First-principles data

Task: estimate the DFT (PBEsol) result for Pd8Cd3Ga (P1).
Answer: electronic DOS in a window of about ±0.4 eV centered on the Fermi energy 0.408 states/eV per atom and ΔH_mix relative to Pd2Cd (C2/m) and Pd2Ga (C2/m) 1.730 meV per atom